Relaxed structures from a DFT study of Be on Ga's site at the threading mixed (a+c) dislocation in GaN (P63mc)

They can include metastable forms and reference structures, such as a clean host or a free molecule. Learned potentials proposed many of the starting structures, and made any amorphous part.

The defect in the dipole's cell (BeGa335N336, charge -1), relaxed in r2SCAN:
672
Lattice="19.2073 -19.3712 2.4399 18.9034 19.3712 -3.2153 0 0 10.3674" pbc="T T T"
N 16.953 11.995 -1.868
N 21.711 9.215 -1.775
N 20.169 11.985 -1.758
N 23.337 11.996 -1.794
N 15.478 14.845 -1.813
N 18.727 14.768 -1.66
Ga 13.676 10.17 -1.553
N 21.921 14.763 -1.637
Ga 28.052 7.438 -1.515
Ga 26.454 10.159 -1.375
N 20.631 17.536 -1.432
N 17.46 17.571 -1.445
Ga 16.893 10.121 -1.276
Ga 15.335 12.954 -1.321
Ga 24.921 7.423 -1.203
Ga 23.302 10.158 -1.181
Ga 24.938 12.915 -1.187
Ga 26.638 4.714 -1.129
Ga 18.552 7.351 -1.139
Ga 21.764 7.387 -1.084
Ga 20.116 10.133 -1.149
Ga 18.572 12.9 -1.13
Ga 21.774 12.907 -1.09
Ga 17.15 15.701 -1.004
Ga 20.348 4.612 -0.908
Ga 23.528 4.644 -0.935
Ga 20.356 15.673 -0.94
Ga 28.624 2.083 -0.775
Ga 25.483 1.911 -0.686
Ga 19.081 18.453 -0.715
Ga 35.316 0.989 -0.632
Ga 32.167 1.278 -0.605
Ga 19.154 1.822 -0.615
Ga 22.319 1.864 -0.625
Ga 30.32 -0.548 -0.491
Ga 21.069 -0.928 -0.287
Ga 24.232 -0.888 -0.314
Ga 27.376 -0.808 -0.334
N 7.072 4.64 -0.279
N 32.415 4.752 -0.312
Ga 12.853 0.539 -0.121
Ga 34.06 3.806 -0.107
N 10.347 4.574 -0.112
N 8.856 7.394 -0.061
Ga 26.226 -3.629 0.029
Ga 9.881 0.841 0.032
Ga 6.728 0.913 0.039
N 31.311 -4.39 0.115
Ga 3.561 0.921 0.05
N 10.519 10.202 0.1
N 12.116 7.323 0.22
Ga 16.796 -3.8 0.322
Ga 29.508 -3.527 0.261
Ga 5.433 3.696 0.264
Ga 8.648 3.665 0.332
N 29.636 4.808 0.278
Ga 28.025 -6.372 0.363
N 13.709 4.411 0.4
N 27.977 7.479 0.424
N 13.72 10.179 0.42
Ga 7.203 6.468 0.456
Ga 11.923 3.577 0.557
Ga 10.425 6.414 0.64
N 15.329 7.282 0.592
N 26.404 10.189 0.57
N 15.372 12.967 0.647
Ga 31.272 -6.282 0.723
N 12.202 -4.771 0.725
Be 31.089 4.328 0.716
N 24.894 7.42 0.743
N 16.917 10.122 0.69
Ga 15.397 -6.59 0.834
N 26.615 4.695 0.81
N 18.569 7.33 0.825
N 20.116 10.135 0.809
N 23.278 10.169 0.77
N 18.571 12.916 0.83
N 24.893 12.949 0.762
N 10.641 -7.435 0.881
N 17.139 4.504 0.934
Ga 29.607 6.599 0.864
N 21.765 7.374 0.87
Ga 12.079 9.207 0.865
N 21.749 12.929 0.863
N 33.495 -1.642 1.002
N 23.543 4.619 1.017
Ga 13.671 6.289 1.016
N 17.129 15.726 0.958
N 20.322 15.704 1.017
N 20.376 4.58 1.052
Ga 28.018 9.274 1.055
Ga 13.687 12.062 1.068
N 7.55 -7.387 1.233
Ga 13.846 -4.068 1.186
Ga 33.128 -3.513 1.243
N 28.709 2.023 1.168
Ga 15.274 9.176 1.188
N 19.042 18.494 1.239
Ga 12.274 -6.586 1.333
N 9.225 -4.663 1.266
N 35.366 1.026 1.325
N 32.246 1.315 1.336
N 19.182 1.777 1.344
N 22.352 1.83 1.333
N 25.531 1.87 1.272
Ga 26.511 6.534 1.309
Ga 24.881 9.25 1.339
Ga 16.929 11.984 1.348
N 30.339 -0.742 1.372
N 16.022 1.632 1.361
Ga 28.256 3.868 1.364
Ga 16.955 6.401 1.407
Ga 18.51 9.2 1.404
Ga 23.338 11.993 1.439
Ga 15.436 14.803 1.394
Ga 10.691 -9.242 1.495
N 6.158 -4.606 1.494
Ga 23.381 6.476 1.519
Ga 21.719 9.225 1.454
Ga 20.155 11.978 1.468
N 11.204 -1.984 1.565
N 24.256 -0.927 1.64
N 27.396 -0.859 1.617
Ga 15.628 3.503 1.603
Ga 20.197 6.45 1.551
Ga 18.696 14.747 1.561
Ga 21.899 14.748 1.592
N 8.058 -1.848 1.683
N 14.771 -1.362 1.711
N 17.913 -1.06 1.73
N 21.092 -0.968 1.671
Ga 35.139 -0.855 1.737
Ga 25.173 3.73 1.683
Ga 9.163 -6.504 1.777
Ga 10.83 -3.823 1.849
N 4.895 -1.831 1.759
N 12.837 0.569 1.809
Ga 18.828 3.651 1.751
Ga 22.02 3.696 1.773
N 34.141 3.859 1.815
Ga 17.424 17.536 1.779
Ga 20.597 17.514 1.795
Ga 32.078 -0.562 1.891
N 19.877 -3.753 2.027
N 23.038 -3.714 1.952
N 26.25 -3.677 1.993
N 3.592 0.944 2.006
N 6.755 0.941 1.994
N 9.897 0.882 1.984
Ga 27.23 1.04 1.986
N 23.057 -14.726 2.125
Ga 7.765 -3.708 2.133
Ga 17.684 0.827 2.112
Ga 20.827 0.909 2.085
Ga 24.004 0.952 2.05
Ga 30.514 1.901 2.069
Ga 33.858 2.003 2.116
N 19.875 -14.722 2.193
N 21.621 -6.489 2.195
N 24.815 -6.461 2.178
N 29.523 -3.621 2.222
N 5.463 3.721 2.222
N 21.618 -11.982 2.273
N 24.819 -11.972 2.255
N 23.263 -9.227 2.266
N 26.481 -9.204 2.324
N 28.05 -6.417 2.329
N 16.774 -3.882 2.259
Ga 4.627 -3.691 2.252
Ga 14.659 0.577 2.256
N 8.68 3.699 2.295
N 31.018 3.84 2.305
N 16.726 -14.663 2.388
N 18.456 -11.973 2.433
N 20.085 -9.249 2.363
N 18.47 -6.541 2.376
Ga 19.566 -1.886 2.446
Ga 22.732 -1.838 2.391
Ga 25.903 -1.785 2.382
Ga 29.074 -1.695 2.355
Ga 12.885 -1.405 2.41
Ga 9.707 -1.003 2.386
N 7.227 6.488 2.416
Ga 19.595 -18.446 2.523
Ga 16.399 -2.035 2.538
Ga 3.344 -0.923 2.487
Ga 6.519 -0.93 2.45
N 11.956 3.596 2.516
N 16.925 -9.261 2.62
N 10.461 6.431 2.607
Ga 21.455 -15.683 2.724
N 15.305 -11.945 2.747
N 31.337 -6.3 2.7
Ga 21.498 -4.623 2.696
Ga 24.677 -4.581 2.674
Ga 11.564 1.699 2.716
Ga 2.039 1.848 2.732
Ga 8.383 1.818 2.725
Ga 5.208 1.851 2.711
Ga 18.293 -15.671 2.835
Ga 23.237 -7.371 2.849
N 15.339 -6.556 2.772
Ga 27.927 -4.515 2.809
Ga 32.631 4.656 2.78
N 29.54 6.554 2.81
N 12.115 9.198 2.839
Ga 20.045 -12.921 2.942
Ga 23.212 -12.909 2.855
Ga 21.689 -10.156 2.941
Ga 24.868 -10.128 2.915
Ga 26.439 -7.333 2.906
Ga 18.391 -4.686 2.863
Ga 7.093 4.614 2.943
Ga 28.081 -10.114 3.038
N 13.782 -9.231 3.008
Ga 20.086 -7.413 2.954
N 13.727 -3.776 3.003
N 13.735 6.299 2.995
N 27.966 9.249 2.997
N 13.715 12.067 3.043
Ga 18.54 -10.168 3.119
Ga 29.677 -7.274 3.139
Ga 10.356 4.532 3.101
Ga 16.909 -12.893 3.172
N 12.189 -11.867 3.187
Ga 16.962 -7.446 3.236
N 33.104 -3.533 3.194
Ga 8.846 7.381 3.155
N 15.306 9.172 3.161
N 12.212 -6.522 3.272
Ga 15.319 -4.719 3.331
Ga 31.321 -4.412 3.328
N 28.107 3.748 3.321
N 26.449 6.49 3.255
N 24.85 9.234 3.286
Ga 10.487 10.198 3.311
N 16.953 11.994 3.315
Ga 15.396 -10.157 3.444
N 10.63 -9.195 3.436
N 16.981 6.379 3.373
Ga 12.078 7.301 3.43
N 18.525 9.195 3.366
N 21.711 9.215 3.408
N 20.169 11.985 3.425
N 23.336 11.997 3.39
N 15.48 14.841 3.367
N 15.546 3.521 3.535
Ga 29.714 4.752 3.471
N 20.184 6.426 3.508
N 23.341 6.447 3.47
N 18.726 14.769 3.524
N 21.92 14.764 3.547
Ga 13.785 -12.835 3.579
N 25.085 3.68 3.63
Ga 13.76 4.422 3.642
Ga 13.676 10.17 3.63
Ga 13.838 -7.443 3.669
N 9.101 -6.457 3.72
N 35.107 -0.813 3.691
N 18.777 3.62 3.709
N 21.959 3.654 3.727
Ga 28.046 7.45 3.671
N 17.452 17.573 3.739
N 10.735 -3.736 3.785
N 32.084 -0.554 3.827
Ga 15.297 7.292 3.802
Ga 26.451 10.164 3.809
N 20.628 17.537 3.752
Ga 12.26 -10.1 3.865
N 27.111 0.978 3.946
Ga 16.893 10.12 3.907
Ga 15.336 12.951 3.863
Ga 12.35 -4.725 3.97
N 20.765 0.86 4.039
N 23.924 0.896 4.006
N 30.336 1.434 3.958
Ga 18.552 7.351 4.045
Ga 24.919 7.424 3.98
Ga 20.116 10.133 4.035
Ga 23.301 10.159 4.003
Ga 24.937 12.916 3.997
Ga 10.705 -7.412 4.125
N 7.698 -3.657 4.079
N 17.631 0.788 4.062
N 33.851 2.094 4.067
Ga 17.093 4.556 4.147
Ga 26.643 4.715 4.053
Ga 21.764 7.387 4.099
Ga 18.571 12.9 4.054
Ga 21.773 12.908 4.093
N 4.577 -3.652 4.204
Ga 33.456 -1.726 4.21
N 14.622 0.551 4.19
Ga 23.528 4.645 4.247
Ga 17.15 15.701 4.181
Ga 20.356 15.673 4.244
N 22.676 -1.891 4.346
N 25.843 -1.846 4.337
N 28.986 -1.75 4.306
N 12.829 -1.326 4.346
N 9.647 -0.951 4.346
Ga 20.349 4.612 4.275
N 19.513 -1.939 4.401
N 3.296 -0.882 4.442
N 6.462 -0.883 4.407
Ga 28.608 2.107 4.39
N 19.63 -18.419 4.479
Ga 7.574 -7.385 4.474
Ga 9.253 -4.688 4.509
N 16.395 -2.112 4.49
Ga 25.484 1.911 4.49
Ga 19.078 18.454 4.469
N 21.447 -4.663 4.648
N 24.646 -4.617 4.634
Ga 35.336 0.977 4.554
Ga 32.231 1.256 4.587
Ga 15.996 1.711 4.583
Ga 19.155 1.822 4.568
Ga 22.32 1.864 4.557
N 21.486 -15.659 4.677
Ga 6.15 -4.622 4.729
Ga 30.317 -0.478 4.667
N 11.502 1.782 4.674
N 1.996 1.889 4.686
N 5.166 1.891 4.666
N 8.344 1.865 4.682
N 32.536 4.764 4.743
N 18.334 -15.639 4.784
N 23.226 -12.891 4.809
N 23.218 -7.386 4.804
N 18.316 -4.741 4.808
N 27.918 -4.547 4.778
Ga 11.151 -2.07 4.798
Ga 27.374 -0.802 4.845
N 20.047 -12.901 4.892
N 21.679 -10.151 4.892
N 24.876 -10.123 4.873
N 20.044 -7.43 4.902
N 26.445 -7.344 4.871
Ga 8.025 -1.882 4.91
Ga 14.741 -1.282 4.948
Ga 21.07 -0.928 4.897
Ga 24.234 -0.888 4.869
N 7.074 4.641 4.905
N 28.105 -10.114 5.005
Ga 4.864 -1.853 4.987
Ga 17.893 -0.998 4.952
Ga 34.145 3.792 5.048
N 16.899 -12.861 5.115
N 18.512 -10.162 5.064
N 29.711 -7.291 5.114
Ga 12.853 0.54 5.062
N 10.348 4.575 5.072
N 8.857 7.396 5.123
Ga 18.09 -17.504 5.239
N 16.899 -7.472 5.179
Ga 23.017 -3.677 5.179
Ga 26.22 -3.627 5.215
Ga 9.882 0.842 5.216
Ga 3.563 0.92 5.234
Ga 6.729 0.913 5.223
N 15.204 -4.81 5.268
N 31.306 -4.396 5.286
Ga 19.866 -3.712 5.259
N 10.52 10.207 5.284
Ga 19.94 -14.757 5.424
Ga 23.096 -14.752 5.353
N 15.351 -10.164 5.387
Ga 21.623 -6.462 5.426
Ga 24.802 -6.429 5.404
Ga 29.497 -3.546 5.423
Ga 5.436 3.696 5.448
N 29.558 4.802 5.42
N 12.116 7.325 5.404
N 13.748 -12.844 5.524
Ga 21.651 -11.992 5.505
Ga 24.832 -11.978 5.481
Ga 23.271 -9.215 5.495
Ga 26.471 -9.19 5.546
Ga 16.796 -3.8 5.505
Ga 8.649 3.665 5.516
Ga 16.844 -14.709 5.621
Ga 20.113 -9.241 5.598
N 13.765 -7.475 5.61
Ga 18.494 -6.513 5.616
Ga 28.022 -6.374 5.55
N 13.71 4.411 5.584
Ga 7.205 6.47 5.639
N 27.982 7.473 5.611
N 13.72 10.181 5.604
Ga 18.512 -11.99 5.669
Ga 11.924 3.578 5.741
N 12.199 -10.128 5.805
Ga 10.425 6.415 5.824
N 15.329 7.283 5.776
N 26.406 10.186 5.754
N 15.374 12.968 5.831
Ga 16.976 -9.273 5.86
Ga 31.271 -6.28 5.903
N 12.203 -4.769 5.909
Ga 31.187 4.068 5.871
N 24.895 7.419 5.926
N 16.917 10.122 5.873
N 24.894 12.948 5.946
Ga 15.38 -11.985 5.986
Ga 15.397 -6.588 6.017
N 26.611 4.689 5.999
N 18.569 7.33 6.008
Ga 12.079 9.209 6.049
N 20.116 10.135 5.992
N 23.279 10.168 5.954
N 18.572 12.917 6.014
N 21.749 12.929 6.047
N 10.64 -7.431 6.065
N 17.138 4.504 6.117
Ga 29.608 6.595 6.06
N 21.764 7.375 6.054
N 17.131 15.728 6.142
N 33.485 -1.658 6.174
N 20.373 4.58 6.236
N 23.536 4.621 6.199
Ga 13.672 6.29 6.2
Ga 28.019 9.272 6.24
N 20.323 15.705 6.201
Ga 13.84 -9.27 6.251
N 28.655 2.014 6.338
Ga 13.69 12.062 6.252
Ga 12.269 -11.932 6.433
N 7.548 -7.383 6.417
N 9.224 -4.662 6.45
Ga 13.846 -4.066 6.37
Ga 33.13 -3.532 6.425
Ga 15.275 9.177 6.372
N 19.043 18.496 6.423
Ga 12.274 -6.584 6.516
N 35.354 1.033 6.513
N 32.25 1.329 6.512
N 16.021 1.632 6.545
N 19.179 1.778 6.528
N 22.346 1.831 6.516
N 25.51 1.873 6.45
Ga 26.509 6.531 6.493
Ga 24.881 9.249 6.523
Ga 16.93 11.984 6.532
N 30.297 -0.523 6.594
Ga 28.221 3.846 6.603
Ga 16.955 6.401 6.59
Ga 18.51 9.2 6.587
Ga 21.719 9.225 6.638
Ga 23.339 11.993 6.623
Ga 15.443 14.804 6.582
Ga 10.69 -9.239 6.678
N 6.157 -4.605 6.678
N 11.204 -1.983 6.749
Ga 20.196 6.45 6.734
Ga 23.379 6.478 6.703
Ga 20.155 11.978 6.651
Ga 18.698 14.748 6.745
N 24.253 -0.926 6.824
N 27.379 -0.848 6.792
Ga 15.626 3.504 6.786
Ga 21.9 14.748 6.776
N 4.894 -1.83 6.942
N 8.057 -1.847 6.867
N 14.77 -1.363 6.895
N 17.912 -1.06 6.914
N 21.09 -0.968 6.854
Ga 35.135 -0.851 6.923
Ga 18.825 3.651 6.935
Ga 25.157 3.732 6.866
Ga 9.162 -6.503 6.961
Ga 10.83 -3.822 7.033
N 12.837 0.569 6.992
Ga 22.014 3.697 6.957
N 34.107 3.878 6.989
Ga 17.425 17.541 6.964
Ga 20.598 17.515 6.979
N 23.039 -3.713 7.136
Ga 32.11 -0.584 7.063
N 18.047 -17.455 7.193
N 19.878 -3.753 7.211
N 26.25 -3.672 7.178
N 3.59 0.945 7.19
N 6.754 0.941 7.178
N 9.897 0.883 7.168
Ga 23.99 0.952 7.236
Ga 27.178 1.04 7.178
Ga 30.372 1.49 7.211
N 23.063 -14.725 7.308
Ga 7.764 -3.707 7.317
Ga 17.682 0.827 7.296
Ga 20.822 0.909 7.269
Ga 33.84 2.024 7.317
N 19.891 -14.721 7.375
N 24.822 -11.969 7.439
N 23.265 -9.225 7.449
N 21.622 -6.488 7.378
N 24.817 -6.458 7.362
N 16.774 -3.883 7.443
Ga 4.627 -3.69 7.436
N 29.527 -3.564 7.37
Ga 14.659 0.577 7.44
N 5.461 3.721 7.406
N 21.623 -11.98 7.456
N 20.088 -9.248 7.546
N 26.484 -9.197 7.508
N 28.058 -6.396 7.515
Ga 29.059 -1.656 7.523
N 8.68 3.7 7.479
N 16.774 -14.655 7.565
N 18.466 -11.969 7.615
N 18.471 -6.541 7.56
Ga 19.566 -1.886 7.63
Ga 22.73 -1.839 7.575
Ga 25.898 -1.785 7.57
Ga 12.884 -1.403 7.594
Ga 9.706 -1.003 7.57
Ga 6.518 -0.93 7.634
N 7.227 6.488 7.6
Ga 19.603 -18.45 7.707
Ga 16.398 -2.036 7.722
Ga 3.342 -0.922 7.671
N 11.956 3.596 7.699
N 31.048 3.725 7.677
N 16.929 -9.26 7.803
N 10.461 6.431 7.791
Ga 21.465 -15.683 7.908
N 15.321 -11.945 7.932
N 31.339 -6.292 7.884
Ga 21.498 -4.623 7.88
Ga 24.679 -4.58 7.858
Ga 11.564 1.7 7.9
Ga 2.037 1.848 7.916
Ga 8.383 1.818 7.909
Ga 5.207 1.851 7.895
Ga 18.322 -15.675 8.022
Ga 23.215 -12.908 8.038
Ga 23.239 -7.37 8.033
N 15.338 -6.558 7.956
Ga 18.391 -4.686 8.046
Ga 27.944 -4.486 7.991
N 29.546 6.52 7.996
N 12.115 9.198 8.022
Ga 20.052 -12.92 8.126
Ga 21.692 -10.154 8.125
Ga 24.871 -10.124 8.099
Ga 20.087 -7.412 8.138
Ga 26.445 -7.323 8.09
Ga 7.092 4.614 8.127
Ga 32.621 4.671 8.106
Ga 28.082 -10.111 8.222
N 13.783 -9.237 8.191
N 13.728 -3.778 8.188
N 13.735 6.299 8.178
N 27.97 9.241 8.181
N 13.716 12.068 8.226
Ga 18.544 -10.166 8.303
Ga 29.679 -7.268 8.323
Ga 10.356 4.533 8.285
Ga 8.846 7.381 8.339
N 15.306 9.172 8.344
Ga 16.926 -12.889 8.359
N 12.201 -11.893 8.376
Ga 16.964 -7.446 8.42
N 33.114 -3.534 8.377
N 26.448 6.487 8.436
N 12.213 -6.525 8.456
Ga 15.319 -4.722 8.514
Ga 31.351 -4.413 8.532
N 28.116 3.743 8.541
N 18.525 9.195 8.549
N 24.851 9.233 8.469
Ga 10.487 10.198 8.495
Ga 15.402 -10.155 8.628
N 10.634 -9.203 8.619
N 16.981 6.379 8.557
Ga 12.078 7.301 8.613
N 15.546 3.521 8.718
Ga 29.738 4.724 8.74
N 20.184 6.426 8.692
N 23.342 6.446 8.654
Ga 13.815 -12.832 8.762
N 25.082 3.678 8.813
Ga 13.759 4.422 8.826
Ga 13.837 -7.447 8.853
N 9.103 -6.46 8.904
N 35.111 -0.807 8.874
N 18.776 3.62 8.893
N 21.958 3.654 8.911
Ga 12.263 -10.112 9.046
N 10.735 -3.737 8.968
N 32.087 -0.569 8.989
Ga 15.297 7.293 8.986
N 27.104 0.978 9.139
N 30.288 1.323 9.135
Ga 12.35 -4.728 9.154
N 17.631 0.788 9.246
N 20.765 0.86 9.223
N 23.922 0.897 9.192
Ga 10.707 -7.417 9.309
N 7.699 -3.658 9.263
N 33.816 2.098 9.264
Ga 17.093 4.556 9.33
N 4.578 -3.652 9.388
Ga 33.465 -1.711 9.412
N 14.622 0.551 9.374
N 22.674 -1.891 9.529
N 25.838 -1.846 9.524
N 28.953 -1.77 9.459
N 12.829 -1.326 9.53
N 9.648 -0.952 9.53
N 19.512 -1.939 9.585
N 3.296 -0.881 9.626
N 6.462 -0.884 9.59
N 19.626 -18.418 9.663
Ga 7.576 -7.386 9.658
Ga 9.254 -4.69 9.692
N 16.395 -2.112 9.673
N 21.448 -4.663 9.832
N 24.649 -4.618 9.818
Ga 15.996 1.711 9.767
N 21.482 -15.658 9.863
Ga 6.151 -4.622 9.913
N 11.501 1.781 9.858
N 1.991 1.889 9.87
N 5.165 1.891 9.85
N 8.344 1.865 9.866
N 18.324 -15.639 9.972
N 23.225 -12.891 9.993
N 23.219 -7.386 9.988
N 18.316 -4.741 9.992
N 27.931 -4.542 9.963
Ga 11.152 -2.071 9.982
N 20.046 -12.902 10.076
N 21.678 -10.151 10.076
N 24.877 -10.123 10.057
N 20.044 -7.43 10.086
N 26.447 -7.342 10.053
Ga 8.025 -1.883 10.093
Ga 14.741 -1.282 10.132
Ga 17.892 -0.998 10.136
N 18.511 -10.164 10.248
N 28.106 -10.113 10.188
Ga 4.864 -1.853 10.17
N 16.898 -12.863 10.301
N 29.714 -7.29 10.297
Ga 18.083 -17.504 10.425
N 16.899 -7.474 10.363
Ga 19.867 -3.713 10.443
Ga 23.018 -3.677 10.363
Ga 23.093 -14.752 10.538
N 15.205 -4.811 10.452
Ga 19.933 -14.757 10.611
N 15.349 -10.167 10.57
Ga 21.623 -6.463 10.61
Ga 24.802 -6.429 10.588
N 13.746 -12.864 10.709
Ga 21.65 -11.993 10.689
Ga 24.831 -11.978 10.664
Ga 23.271 -9.215 10.678
Ga 26.471 -9.19 10.729
Ga 16.821 -14.711 10.81
Ga 20.113 -9.242 10.783
N 13.764 -7.478 10.793
Ga 18.493 -6.514 10.8
Ga 18.511 -11.992 10.856
N 12.199 -10.134 10.984
Ga 16.974 -9.275 11.044
Ga 15.378 -11.986 11.172
Ga 13.838 -9.272 11.436
Ga 12.262 -11.936 11.618
N 18.035 -17.454 12.378
